First-principles data

crystal  case  method  remark  result
hydroxylated α-Al₂O₃(0001) slab carrying 15.3 bridging OH groups per square nanometer of surface  Al atom (bonded to 4 Cl) of intact adsorbed Al2Cl6, coverage = 0.73/nm2  HSE06 ΔSCF on r²SCAN+rVV10 geometries  its lab check passed, but had no case like this; partly dissociated, with a bond stretched by over 18%  Al 2p3/2 core-level shift with respect to the substrate line 1.25 eV
bare AlN(10-10) surface  surface Al atom (bonded to 3 N, and to O of the adsorbate; level with the adsorbate-free surface's top heavy atom; Al-N 1.78 to 1.90 Å, Al-adsorbate O 1.87 Å; one of 2 alike) beside reacted dicobalt hexacarbonyl tert-butylacetylene (rearranged), coverage = 0.59/nm2  r²SCAN ΔSCF on r²SCAN+rVV10 geometries  its lab check passed, but had no case like this; other products may be lower  Al 2p3/2 core-level shift with respect to the substrate line 0.28 eV; initial-state component of the Al 2p3/2 binding energy shift with respect to the substrate line 0.15 eV; final-state relaxation term in BE(Al 2p3/2) − BE(substrate Al 2p3/2) 0.13 eV